Simulation summary

At the optPBE-vdW level, Mg2Hf2Pt4SbAs3 (space group C2, monoclinic) shows an E_f of -0.8 eV/atom.
At the r²SCAN-L level, Mg4ZrTiO8 (space group P-1) (remark: doubtful: it includes the strain energy of another functional's geometry) shows an E_f of -3.0 eV/atom.
According to MACE-MPA-0 (machine-learned potential), double perovskite Ba2YSbO6 has an E_f of -2.8 eV/atom.
According to r²SCAN, Co2NiPd (space group P21/m, monoclinic) has an E_f of 0.1 eV/atom.
At the MACE-MPA-0 (machine-learned potential) level, NaAlSi (space group P4/nmm, tetragonal) shows an E_f of -0.1 eV/atom.
At the LDA level, Y3ScAl4 (space group Im-3m, cubic) (remark: doubtful: it includes the strain energy of another functional's geometry) shows an E_f of -0.4 eV/atom.
According to r²SCAN, La2VNiO6 (space group R-3, rhombohedral) (remark: not the ground state) has an E_f of -3.0 eV/atom.
According to revTPSS, BaCuSO6 (space group P312, trigonal) (remark: doubtful: it includes the strain energy of another functional's geometry) has an E_f of -1.2 eV/atom.
At the r²SCAN level, Hg3ZnS4 (space group Amm2) (Ima2 order) shows an E_f of -0.4 eV/atom.
At the GGA-PBEsol level, TiCrAl6 (space group P4/mmm, tetragonal) shows an E_f of -0.3 eV/atom.
At the PET-MAD-S 1.6+D3(BJ) (machine-learned potential) level, CsMg2Cd2As3 (space group P-4m2) shows an E_f of -0.6 eV/atom.
According to GGA-PBEsol, Pb2KCuS2F2 (space group P-4m2, tetragonal) has an E_f of -1.0 eV/atom.
According to r²SCAN, TiRh4In3 (space group I4/mmm, tetragonal) has an E_f of -0.6 eV/atom.
According to MACE-MPA-0 (machine-learned potential), TaV2Nb2Si10 (space group I4/mmm, tetragonal) has an E_f of -0.4 eV/atom.
At the HSE level, Sc5Pt4In (space group P4/mmm, tetragonal) (remark: doubtful: it includes the strain energy of another functional's geometry) shows an E_f of -1.2 eV/atom.
According to OFR2, Ni3Al (space group I4/mmm) has an E_f of -0.4 eV/atom. Experiment gives Ni3Al (Cu3Au type, Pm-3m) a formation enthalpy of -37.6 kcal/mol.
According to RPA@r²SCAN, TaAlF5 (space group Immm, orthorhombic) (remark: doubtful: a missing or small moment may come from starting with too little spin, or none) has an E_f of -2.7 eV/atom.
At the r²SCAN level, Cd4SeSPo2 (space group Ama2, orthorhombic) shows an E_f of -0.5 eV/atom.
At the r²SCAN+rVV10 level, Ba2MnB2O6 (space group R-3m, rhombohedral) (remark: not the ground state) shows an E_f of -2.9 eV/atom.
According to LDA, Zr4Pt2NiPd (space group P1, triclinic) (P1 atomic arrangement with 67% mixed pairs) (remark: doubtful: it includes the strain energy of another functional's geometry) has an E_f of -0.8 eV/atom.
According to HSE, La2S2Te (space group P-3m1, trigonal) has an E_f of -2.3 eV/atom.
According to HSE, Zn4SnTe4Se (space group Cm) has an E_f of -0.5 eV/atom.
At the MACE-MPA-0 (machine-learned potential) level, PtTeSe (space group P-3m1, trigonal) (remark: doubtful: it includes the strain energy of another functional's geometry) shows an E_f of -0.4 eV/atom.
At the GGA-PBEsol level, Mo3Pt2NiSi3 (space group P3m1, trigonal) shows an E_f of 0.0 eV/atom.